Simulation summary

| formula | space group | theory | remark | net magnetization [μB per atom] |
|---|---|---|---|---|
| chalcopyrite zinc tin phosphide | - | r2SCAN meta-GGA | - | 0.0 |
| monoclinic Sc3TmO6 | C2, no. 5 | r2SCAN meta-GGA | 4f moments left out | 0.0 |
| tetragonal Nb2SiO7 | P4_2/mcm, no. 132 | r2SCAN+rVV10 | - | 0.0 |
| orthorhombic Al2KSbO6 | Cmcm, no. 63 | r2SCAN meta-GGA | - | 0.0 |
| rhombohedral HgRb2Cs2S2 | R-3m, no. 166 | r2SCAN+rVV10 | - | 0.0 |
| CoGaGe2 | Cmcm | r2SCAN meta-GGA | - | 0.1 |
| trigonal CdSb4Se4 | P-3m1, no. 164 | r2SCAN+rVV10 | - | 0.0 |
| Ga4As3P | P-43m | r2SCAN meta-GGA | - | 0.0 |
| Mg4SnB2 | Amm2 | r2SCAN meta-GGA | - | 0.0 |
| monoclinic Fe11O16 | Pm, no. 6 | HSE06 hybrid DFT | - | 0.9 |
| ZrMo2O6 | P21/c | r2SCAN+rVV10 | - | 0.0 |
| tetragonal PtPdFe | I4mm, no. 107 | r2SCAN meta-GGA | - | 1.3 |
| trigonal PbNaCsF6 | P312, no. 149 | r2SCAN+rVV10 | - | 0.0 |
| orthorhombic TiMn2O6 | Pnc2, no. 30 | r2SCAN+U | - | 0.0 |
| monoclinic FeMnF6 | C2/c, no. 15 | r2SCAN+U | - | 0.0 |
| orthorhombic RuBa3O5 | Pnma, no. 62 | r2SCAN meta-GGA | - | 0.0 |